Simulation summary

one Ni atom replacing one Si atom 0.6 Å under the Si-terminated (111) face of TiSi2 in the C54 structure, a < b < c setting, Ni relaxes off-site by rev-vdW-DF2 (remark: this method missed its lab check on pure metals; the clean surface is partly reconstructed) → substitution energy (Ni taken from ferromagnetic solid Ni, Si returned to solid Si) 0.41 eV, segregation energy (from the like site 4.4 Å deep, negative if this site is favored) -0.27 eV